Relaxed structures from a DFT study of Al on Si's site next to S on O's site in SiO2 (P3221)

They can include metastable forms, forms that only their symmetry keeps from distorting, and reference structures, such as a clean host or a free molecule. Many lattices were held, and may come from another functional. Learned potentials proposed many of the starting structures, and made any amorphous part.

A supercell with the defect (1 Al, 47 O, 1 S and 23 Si atoms, charge +1), relaxed in r2SCAN:
72
Lattice="0 -8.5203 -5.416 0 8.5203 -5.416 9.8384 0 -5.416" pbc="T T T"
O 8.201 0.66 -13.837
O 6.37 -1.157 -13.318
O 8.79 3.167 -13.269
Si 9.645 -4.17 -12.737
Si 7.282 -0.006 -12.66
Si 9.782 4.267 -12.612
O 8.651 -3.096 -12.056
O 6.314 1.114 -12.014
O 8.869 5.428 -11.984
O 5.904 3.67 -11.689
O 3.148 -0.605 -11.478
O 8.218 -0.589 -11.484
Si 3.743 -1.97 -10.862
Si 8.663 -2.013 -10.857
Si 6.152 2.274 -10.91
Si 8.726 6.53 -10.817
O 7.758 -5.974 -10.219
O 5.192 -1.644 -10.226
O 4.79 1.964 -10.066
O 2.225 2.347 -9.969
O 7.438 2.464 -9.992
O 2.759 -2.524 -9.702
O 7.629 -2.471 -9.689
S 0.819 1.254 -9.681
O 7.768 5.948 -9.652
O 5.28 -6.486 -9.535
Si 1.296 -2.23 -9.085
Si 6.162 -2.22 -9.073
Si 8.725 -6.449 -9.016
Si 3.606 2.004 -8.991
Si 8.581 1.976 -8.953
Si 6.302 6.224 -9.046
O 0.588 -3.597 -8.626
O 5.508 -3.632 -8.559
O 5.714 4.853 -8.436
O 3.334 0.588 -8.308
O 8.079 0.592 -8.301
O 3.787 3.161 -7.904
O 1.444 -1.226 -7.821
O 6.222 -1.192 -7.822
O 8.749 3.095 -7.806
O 3.697 -5.527 -7.594
Si 4.804 -4.254 -7.266
Si 4.776 4.284 -7.26
Si 2.356 -0.064 -7.173
O 1.632 -7.214 -7.098
Si 7.144 -0.037 -7.148
O 3.861 5.44 -6.616
O 3.828 -3.234 -6.513
O 1.449 1.07 -6.483
O 6.216 1.104 -6.458
Al 2.137 -5.764 -6.389
O 0.963 -4.56 -6.281
O 0.87 3.596 -6.06
O 5.723 3.65 -6.119
O 3.326 -0.678 -6.045
O 8.081 -0.645 -5.994
Si 3.83 -2.049 -5.389
Si 1.268 2.205 -5.35
Si 6.26 2.322 -5.392
O 0.304 -1.868 -4.82
O 5.313 -1.816 -4.819
O 0.333 6.928 -4.802
O 2.675 2.431 -4.564
O 2.819 -2.571 -4.253
O 0.124 1.735 -4.327
Si 1.333 -2.327 -3.67
Si 3.793 1.901 -3.546
O 3.566 0.39 -3.052
O 0.87 -3.699 -2.972
O 1.409 -1.16 -2.562
Si 2.406 -0.054 -1.973

A supercell with the defect (1 Al, 47 O, 1 S and 23 Si atoms, charge +1), relaxed in HSE06:
72
Lattice="0 -8.5203 -5.416 0 8.5203 -5.416 9.8384 0 -5.416" pbc="T T T"
O 8.215 0.677 -13.812
O 6.381 -1.14 -13.334
O 8.809 3.188 -13.292
Si 9.651 -4.17 -12.739
Si 7.291 -0.005 -12.656
Si 9.798 4.271 -12.613
O 8.654 -3.113 -12.044
O 6.323 1.1 -11.993
O 8.884 5.419 -11.973
O 5.911 3.652 -11.706
O 3.154 -0.626 -11.496
O 8.219 -0.608 -11.49
Si 3.741 -1.98 -10.86
Si 8.652 -2.027 -10.854
Si 6.142 2.268 -10.907
Si 8.728 6.527 -10.819
O 7.752 -5.989 -10.211
O 5.177 -1.64 -10.211
O 4.761 1.973 -10.091
O 2.202 2.351 -9.958
O 7.407 2.466 -9.967
O 2.746 -2.526 -9.711
O 7.61 -2.48 -9.698
S 0.826 1.263 -9.679
O 7.76 5.953 -9.664
O 5.262 -6.471 -9.549
Si 1.292 -2.221 -9.088
Si 6.154 -2.218 -9.07
Si 6.303 6.237 -9.051
Si 8.731 -6.445 -9.015
Si 3.596 2.017 -8.999
Si 8.571 1.981 -8.954
O 0.581 -3.58 -8.621
O 5.498 -3.621 -8.547
O 5.719 4.874 -8.428
O 3.33 0.609 -8.308
O 8.077 0.602 -8.294
O 3.8 3.175 -7.923
O 1.451 -1.214 -7.833
O 6.232 -1.188 -7.827
O 8.765 3.095 -7.814
O 3.698 -5.523 -7.599
Si 4.805 -4.26 -7.262
Si 4.79 4.282 -7.263
Si 2.362 -0.062 -7.181
O 1.648 -7.215 -7.08
Si 7.15 -0.039 -7.147
O 3.877 5.419 -6.595
O 3.834 -3.257 -6.487
O 1.46 1.057 -6.47
Al 2.142 -5.761 -6.385
O 6.221 1.085 -6.442
O 0.973 -4.559 -6.293
O 3.341 -0.691 -6.075
O 0.875 3.58 -6.071
O 5.741 3.629 -6.143
O 8.092 -0.655 -6.009
Si 3.83 -2.05 -5.392
Si 1.26 2.195 -5.35
Si 6.259 2.311 -5.392
O 0.284 -1.878 -4.807
O 5.306 -1.813 -4.816
O 0.326 6.936 -4.797
O 2.651 2.429 -4.546
O 2.808 -2.547 -4.261
O 0.097 1.733 -4.348
Si 1.33 -2.312 -3.668
Si 3.784 1.911 -3.545
O 3.569 0.402 -3.05
O 0.894 -3.679 -2.951
O 1.406 -1.134 -2.577
Si 2.415 -0.051 -1.976

A supercell with the defect (1 Al, 47 O, 1 S and 23 Si atoms, charge +1), relaxed in PBEsol:
72
Lattice="0 -8.5203 -5.416 0 8.5203 -5.416 9.8384 0 -5.416" pbc="T T T"
O 8.206 0.624 -13.862
O 6.353 -1.174 -13.302
O 8.788 3.133 -13.245
Si 9.646 -4.173 -12.734
Si 7.28 -0.011 -12.665
Si 9.775 4.264 -12.615
O 8.637 -3.089 -12.067
O 6.307 1.128 -12.038
O 8.85 5.441 -12.012
O 5.924 3.701 -11.69
O 3.138 -0.583 -11.454
O 8.217 -0.571 -11.468
Si 3.749 -1.962 -10.86
Si 8.668 -2.007 -10.856
Si 6.154 2.287 -10.92
Si 8.73 6.533 -10.82
O 7.776 -5.967 -10.227
O 5.213 -1.623 -10.244
O 4.774 1.977 -10.091
O 2.207 2.341 -9.959
O 7.439 2.474 -9.989
O 2.781 -2.536 -9.684
O 7.649 -2.48 -9.671
S 0.829 1.219 -9.69
O 7.786 5.933 -9.641
O 5.295 -6.494 -9.516
Si 1.301 -2.24 -9.086
Si 6.166 -2.22 -9.076
Si 6.306 6.216 -9.051
Si 8.742 -6.47 -9.021
Si 3.602 1.996 -8.992
Si 8.583 1.967 -8.95
O 0.586 -3.619 -8.644
O 5.496 -3.641 -8.585
O 5.709 4.83 -8.459
O 3.348 0.558 -8.327
O 8.077 0.566 -8.316
O 3.776 3.146 -7.883
O 1.423 -1.237 -7.808
O 6.205 -1.205 -7.803
O 8.747 3.076 -7.784
O 3.696 -5.535 -7.585
Si 4.801 -4.248 -7.27
Si 4.772 4.285 -7.259
Si 2.346 -0.062 -7.181
O 1.612 -7.205 -7.111
Si 7.136 -0.038 -7.144
O 3.849 5.454 -6.631
O 3.805 -3.23 -6.522
O 1.44 1.1 -6.517
O 6.199 1.116 -6.471
Al 2.137 -5.759 -6.385
O 0.969 -4.538 -6.261
O 5.726 3.673 -6.101
O 3.312 -0.658 -6.028
O 8.079 -0.625 -5.972
O 0.871 3.63 -6.037
Si 3.83 -2.042 -5.388
Si 1.27 2.217 -5.354
Si 6.265 2.328 -5.387
O 0.325 -1.854 -4.837
O 5.331 -1.805 -4.84
O 0.353 6.936 -4.82
O 2.688 2.441 -4.573
O 0.132 1.716 -4.327
O 2.839 -2.578 -4.228
Si 1.336 -2.335 -3.668
Si 3.793 1.891 -3.54
O 3.565 0.366 -3.057
O 0.863 -3.727 -2.997
O 1.387 -1.177 -2.536
Si 2.394 -0.056 -1.967

A supercell with the defect (1 Al, 47 O, 1 S and 23 Si atoms, charge +1), relaxed in RPBE:
72
Lattice="0 -8.5203 -5.416 0 8.5203 -5.416 9.8384 0 -5.416" pbc="T T T"
O 8.195 0.604 -13.885
O 6.329 -1.18 -13.283
O 8.747 3.111 -13.216
Si 9.638 -4.178 -12.725
Si 7.267 -0.006 -12.665
Si 9.741 4.264 -12.619
O 8.628 -3.077 -12.076
O 6.299 1.153 -12.055
O 8.806 5.45 -12.034
O 5.885 3.728 -11.641
O 8.213 -0.55 -11.459
O 3.149 -0.567 -11.448
Si 3.755 -1.957 -10.858
Si 8.675 -1.995 -10.857
Si 6.174 2.298 -10.91
Si 8.723 6.544 -10.832
O 5.232 -1.626 -10.251
O 7.795 -5.953 -10.244
O 4.845 1.931 -10.019
O 2.243 2.34 -9.953
O 7.505 2.507 -10.039
O 2.797 -2.543 -9.671
O 7.673 -2.488 -9.657
S 0.828 1.226 -9.679
O 7.782 5.948 -9.641
O 5.318 -6.527 -9.517
Si 1.304 -2.256 -9.085
Si 6.179 -2.231 -9.073
Si 8.733 -6.473 -9.017
Si 3.631 1.97 -8.965
Si 8.605 1.968 -8.961
Si 6.295 6.216 -9.047
O 5.521 -3.667 -8.587
O 0.597 -3.646 -8.64
O 5.707 4.814 -8.467
O 8.074 0.556 -8.359
O 3.364 0.524 -8.31
O 1.404 -1.248 -7.799
O 6.201 -1.213 -7.794
O 3.77 3.125 -7.848
O 8.732 3.065 -7.768
O 3.687 -5.537 -7.588
Si 4.79 -4.237 -7.269
Si 4.768 4.284 -7.252
Si 2.327 -0.065 -7.17
Si 7.141 -0.03 -7.162
O 3.79 -3.183 -6.567
O 3.833 5.461 -6.642
O 1.414 1.121 -6.544
O 6.197 1.137 -6.504
Al 2.112 -5.779 -6.383
O 0.956 -4.542 -6.238
O 5.731 3.7 -6.079
O 3.269 -0.636 -5.975
O 8.099 -0.592 -5.981
O 0.858 3.659 -6.033
Si 3.815 -2.037 -5.384
Si 1.282 2.237 -5.366
Si 6.274 2.335 -5.395
O 0.342 -1.828 -4.851
O 5.32 -1.792 -4.838
O 0.364 6.911 -4.838
O 2.725 2.465 -4.618
O 0.179 1.717 -4.303
O 2.84 -2.624 -4.224
Si 1.33 -2.354 -3.673
Si 3.802 1.888 -3.558
O 3.543 0.364 -3.072
O 0.816 -3.752 -3.029
O 1.382 -1.211 -2.516
Si 2.38 -0.064 -1.967
O 1.571 1.297 -1.697
